When La2Ir4SbAs3 in P-4m2 is calculated with r2SCAN, the density of states at the Fermi energy including spin-orbit interaction is 0.53 per eV per atom. When Zr2RhAu3 in P4mm is calculated with r2SCAN, the density of states at the Fermi energy including spin-orbit interaction is 0.52 per eV per atom. When orthorhombic ZrTaNi2 in Amm2 is calculated with r2SCAN, the density of states at the Fermi energy including spin-orbit interaction is 0.81 per eV per atom and the cohesive energy including spin-orbit coupling is 5.85 eV per atom. We ran r2SCAN on tetragonal MoPt6Zn in P4/mmm and found that its density of states at the Fermi energy including spin-orbit interaction is 0.52 per eV per atom. We ran r2SCAN on trigonal HfZrO in P3m1 and found that its density of states at the Fermi energy including spin-orbit interaction is 0.24 per eV per atom and its cohesive energy including spin-orbit coupling is 6.70 eV per atom. When cubic Rh7Sb in Fm-3m is calculated with r2SCAN, the density of states at the Fermi energy including spin-orbit interaction is 1.03 per eV per atom. We ran r2SCAN on trigonal Mg2Ir3Sn in P-3m1 and found that its density of states at the Fermi energy including spin-orbit interaction is 0.19 per eV per atom. When orthorhombic La3Au4Zn4 in Immm is calculated with r2SCAN, the density of states at the Fermi energy including spin-orbit interaction is 0.57 per eV per atom. When orthorhombic La2SnSe5 in Pbam is calculated with r²SCAN+rVV10, the density of states at the Fermi energy including spin-orbit interaction is 0.04 per eV per atom. We ran r²SCAN+rVV10 on Sn4TeSe4 in I4/m and found that its density of states at the Fermi energy including spin-orbit interaction is 0.42 per eV per atom. When K2SrAcO4 in P2/m is calculated with r2SCAN, the density of states at the Fermi energy including spin-orbit interaction is 0.39 per eV per atom. When monoclinic Sc2Pt3Al9 in C2/c is calculated with r2SCAN, the density of states at the Fermi energy including spin-orbit interaction is 0.27 per eV per atom and the cohesive energy including spin-orbit coupling is 4.85 eV per atom. When triclinic ordered TiTa0.5Nb1.5 in P-1 is calculated with r2SCAN, the density of states at the Fermi energy including spin-orbit interaction is 1.42 per eV per atom and the cohesive energy including spin-orbit coupling is 5.94 eV per atom. When orthorhombic LaRhSn2 in Cmcm is calculated with r2SCAN, the density of states at the Fermi energy including spin-orbit interaction is 0.45 per eV per atom. When tetragonal Fe3Rh4Sn in P4/mmm is calculated with r2SCAN, the density of states at the Fermi energy including spin-orbit interaction is 0.36 per eV per atom. We ran r²SCAN+rVV10 on hexagonal MnNb3Te6 in P6_322 and found that its density of states at the Fermi energy including spin-orbit interaction is 0.44 per eV per atom. We ran r2SCAN on monoclinic Sc8HfZr2 in C2/m and found that its density of states at the Fermi energy including spin-orbit interaction is 1.32 per eV per atom and its cohesive energy including spin-orbit coupling is 4.41 eV per atom. When monoclinic Na2Sn3Te6 in C2/m is calculated with r²SCAN+rVV10, the density of states at the Fermi energy including spin-orbit interaction is 0.41 per eV per atom. We ran r2SCAN on orthorhombic Ta2VRu3 in Pmma and found that its density of states at the Fermi energy including spin-orbit interaction is 0.58 per eV per atom and its cohesive energy including spin-orbit coupling is 6.68 eV per atom. When tetragonal HfIr2Zn in P4/mmm is calculated with r2SCAN, the density of states at the Fermi energy including spin-orbit interaction is 0.32 per eV per atom and the cohesive energy including spin-orbit coupling is 5.83 eV per atom. We ran r2SCAN on Y5PuS6 in C2/m and found that its density of states at the Fermi energy including spin-orbit interaction is 0.51 per eV per atom. We ran r2SCAN on Ca6Rh2Au in Immm and found that its density of states at the Fermi energy including spin-orbit interaction is 0.48 per eV per atom. We ran r2SCAN on Sc5Bi3 in Pnma and found that its density of states at the Fermi energy including spin-orbit interaction is 0.72 per eV per atom. We ran r2SCAN on Ba2IrPtSn4 in Amm2 and found that its density of states at the Fermi energy including spin-orbit interaction is 0.42 per eV per atom. When Y4AlSb in F-43m is calculated with r2SCAN, the density of states at the Fermi energy including spin-orbit interaction is 0.47 per eV per atom. We ran r2SCAN on tetragonal FePd6Sb in P4/mmm and found that its density of states at the Fermi energy including spin-orbit interaction is 0.38 per eV per atom. When orthorhombic La6Si2Sb in Immm is calculated with r2SCAN, the density of states at the Fermi energy including spin-orbit interaction is 0.72 per eV per atom. When orthorhombic Ba2Zn2Sn in Cmmm is calculated with r2SCAN, the density of states at the Fermi energy including spin-orbit interaction is 0.49 per eV per atom. When orthorhombic Ca4Pt in Cmce is calculated with r²SCAN+rVV10, the density of states at the Fermi energy including spin-orbit interaction is 0.61 per eV per atom and the cohesive energy including spin-orbit coupling is 3.32 eV per atom. We ran r2SCAN on tetragonal Rh2IrInB in P4/mmm and found that its density of states at the Fermi energy including spin-orbit interaction is 0.65 per eV per atom. When Ag6UF12 in R-3 is calculated with r2SCAN, the density of states at the Fermi energy including spin-orbit interaction is 0.37 per eV per atom. When monoclinic La2IrGe2 in C2/m is calculated with r2SCAN, the density of states at the Fermi energy including spin-orbit interaction is 0.65 per eV per atom.